Computed values

[a test of r2SCAN's magnetic order (no splitting calculated)] CuFeO(AsO4) (space group Pnnm, no. 58): mean altermagnetic splitting in HSE06 = 0.000 eV
[a study of an altermagnet's splitting in HSE06 (with r2SCAN+U's k-mesh correction)] Fe2OF4 (space group Cc, no. 9): mean altermagnetic splitting in HSE06 = 0.038 eV
[a study of an altermagnet's splitting in HSE06 (with r2SCAN+U+rVV10's k-mesh correction)] Mn2CrBr6 (space group Pnnm, no. 58): mean altermagnetic splitting in HSE06 = 0.079 eV
[a study of an altermagnet's splitting in HSE06 (with r2SCAN's k-mesh correction)] NaMnO2 (space group I41/a, no. 88) (remark: from a coarse k-mesh): mean altermagnetic splitting in HSE06 = 0.160 eV
[a test of r2SCAN's magnetic order (no splitting calculated)] Li2Mn2OTe2 (space group Cmcm, no. 63): mean altermagnetic splitting in HSE06 = 0.000 eV
[a test of r2SCAN+U's magnetic order (no splitting calculated)] distorted infinite-layer CaFeO2: mean altermagnetic splitting in HSE06 = 0.000 eV
[a study of an altermagnet's splitting in HSE06 (with r2SCAN+U's k-mesh correction)] NiSnO2(OH)2 (space group Fdd2, no. 43) (remark: from a coarse k-mesh): mean altermagnetic splitting in HSE06 = 0.033 eV
[a study of an altermagnet's splitting in HSE06 (with r2SCAN+U's k-mesh correction)] CaMnF4 (space group I4/mcm, no. 140): mean altermagnetic splitting in HSE06 = 0.034 eV
[a study of an altermagnet's splitting in HSE06 (with r2SCAN's k-mesh correction)] Mn2OIBr (space group I4mm, no. 107) (remark: from a coarse k-mesh): mean altermagnetic splitting in HSE06 = 0.529 eV
[a test of r2SCAN's magnetic order (no splitting calculated)] Na2CuSiO4 (space group P42/m, no. 84): mean altermagnetic splitting in HSE06 = 0.000 eV
[a test of r2SCAN+U's magnetic order (no splitting calculated)] MoP2O7 (space group Pa-3, no. 205): mean altermagnetic splitting in HSE06 = 0.000 eV
[a study of an altermagnet's splitting in HSE06 (with r2SCAN's k-mesh correction)] Sr2CaIrO6 (space group P21/c) (remark: from a coarse k-mesh): mean altermagnetic splitting in HSE06 = 0.015 eV
[a study of an altermagnet's splitting in HSE06 (with r2SCAN's k-mesh correction)] PbCuO2 (space group Imma) (remark: from a coarse k-mesh): mean altermagnetic splitting in HSE06 = 0.045 eV
[a study of an altermagnet's splitting in HSE06 (with r2SCAN+U's k-mesh correction)] Ca2CrNbO6 (space group P21/c): mean altermagnetic splitting in HSE06 = 0.013 eV
[a study of an altermagnet's splitting in HSE06 (with r2SCAN's k-mesh correction)] NaMn2HO2 (space group Cmc21) (remark: from a coarse k-mesh): mean altermagnetic splitting in HSE06 = 0.042 eV
[a study of an altermagnet's splitting in HSE06 (with r2SCAN+U's k-mesh correction)] Mn2GeO4 (space group Fddd) (remark: from a coarse k-mesh): mean altermagnetic splitting in HSE06 = 0.149 eV
[a test of r2SCAN+rVV10's magnetic order (no splitting calculated)] Cs2RhCl6 (space group I4/mmm): mean altermagnetic splitting in HSE06 = 0.000 eV
[a test of r2SCAN+rVV10's magnetic order (no splitting calculated)] Tl2CuMnCl6 (space group Pbam, no. 55): mean altermagnetic splitting in HSE06 = 0.000 eV
[a study of an altermagnet's splitting in HSE06 (with r2SCAN+rVV10's k-mesh correction)] Na2CuMnCl6 (space group P21/c, no. 14) (remark: from a coarse k-mesh): mean altermagnetic splitting in HSE06 = 0.031 eV
[a test of r2SCAN+U's magnetic order (no splitting calculated)] trirutile-type NiSb2O6: mean altermagnetic splitting in HSE06 = 0.000 eV
[a study of an altermagnet's splitting in HSE06 (with r2SCAN's k-mesh correction)] Ag2Fe2TeSe3 (space group C2, no. 5) (remark: from a coarse k-mesh): mean altermagnetic splitting in HSE06 = 0.096 eV
[a study of an altermagnet's splitting in HSE06 (with r2SCAN's k-mesh correction)] BaMnO2 (space group P41212, no. 92) (remark: from a coarse k-mesh): mean altermagnetic splitting in HSE06 = 0.017 eV
[a study of an altermagnet's splitting in HSE06 (with r2SCAN+U's k-mesh correction)] MnFeF6 (space group C2/c) (remark: from a coarse k-mesh): mean altermagnetic splitting in HSE06 = 0.110 eV
[a test of r2SCAN+rVV10's magnetic order (no splitting calculated)] Ag2ReCl6 (space group R-3, no. 148): mean altermagnetic splitting in HSE06 = 0.000 eV